hcp Ru in P63/mmc (-3.6% biaxial strain in the (11-20) plane, other dimensions held) was studied in EAM (force field) (remark: without LO-TO splitting), where its highest optical phonon frequency at Γ equals 286 cm^-1.

Within PBEsol, MoSi2-type AlAu₂ (-2% uniaxial strain along [001]) (remark: without LO-TO splitting) is found to have a highest optical phonon frequency at Γ of 198 cm^-1.

Co₉MoTa₂ in R-3m, No. 166 was studied in PET-OMat-S (machine-learned potential) (remark: without LO-TO splitting), where its highest optical phonon frequency at Γ equals 286 cm^-1.

B2 WMo in Pm-3m was studied in MACE-MPA-0 (machine-learned potential) (remark: without LO-TO splitting), where its highest optical phonon frequency at Γ equals 192 cm^-1.